Computed values

Q: What does r²SCAN give for a Ga atom (bonded to 5 O; to 4 O without the defect; 3.74 Å from the defect) at an O vacancy holding one H (charge -1; as H on metal; the missing O was bonded to 1 In and 2 Ga; nearest metals Ga at 1.7 Å, In at 1.8 Å, Ga at 2.2 Å, Ga at 3.2 Å and Ga at 3.3 Å) in amorphous In-Ga-O with In:Ga = 1:5 (remark: not checked against measurements; a learned potential made the glass; metals trap two of the electrons, and in HSE06 such forms are almost never as stable as charge +1; without the cell's charged background, about 0.2 eV higher per unit of positive charge; with the core hole its sign may differ)?
A: The initial-state Ga 1s binding-energy shift (relative to its element's mean in the defect-free film) is 0.14 eV and the initial-state Ga 1s binding-energy shift (relative to the same atom without the defect) is -0.06 eV.

Task: estimate the r²SCAN result for a Ga atom (bonded to 4 O; 3.37 Å from the defect) at interstitial H (charge -1; as a hydroxyl; nearest metals Ga at 2.4 Å, Zn at 2.5 Å, Zn at 2.7 Å, Ga at 3.2 Å and Ga at 3.2 Å) in amorphous Ga-Zn-O with Ga:Zn = 2:1 (remark: not checked against measurements; a learned potential made the glass; metals trap two of the electrons; without the cell's charged background, about 0.2 eV higher per unit of positive charge; with the core hole its sign may differ).
Answer: initial-state Ga 1s binding-energy shift (relative to its element's mean in the defect-free film) 0.08 eV and initial-state Ga 1s binding-energy shift (relative to the same atom without the defect) -0.12 eV